{"compound": "single Ni adatom at a close-packed step on vicinal Al(100)", "method": "r2SCAN+rVV10", "remark": "the adatom is metastable, as it's lower once it enters or rearranges the surface", "step attachment energy at the ascending step edge, relative to the terrace (negative if bound to the step) [eV]": -0.111}
{"compound": "a single Mo adatom at a B step (with a triangular microfacet) of Cu(111)", "method": "RPBE", "remark": "the adatom is metastable, as it's lower once it enters or rearranges the surface", "step attachment energy at the ascending step edge, relative to the terrace (negative if bound to the step) [eV]": -0.723}
{"compound": "isolated Zr adatom at the B-type step (triangular microfacet) on Hf(0001)", "method": "RPBE", "step attachment energy at the ascending step edge, relative to the terrace (negative if bound to the step) [eV]": -0.969}
{"compound": "a single Mg adatom at a B step (with a triangular microfacet) of Rh(111)", "method": "RPBE", "step attachment energy at the ascending step edge, relative to the terrace (negative if bound to the step) [eV]": -0.588}